Formula, Symmetry, Method, Bulk modulus [GPa]
Ti2CF, R-3m, r²SCAN, 133
inverse trirutile Mn2O6Te, P42/mnm, r²SCAN, 178
SrSiTeO6, P312, r²SCAN, 122
Hg3La2, I4/mmm, r²SCAN, 57
CuMgO7P2, P21/c, r2SCAN+U, 130
InSn2Te3, P-3m1, GGA-PBEsol, 47
BCsN2Na2, I4/mmm, r²SCAN, 45
spinel mercury chromite, -, r²SCAN, 181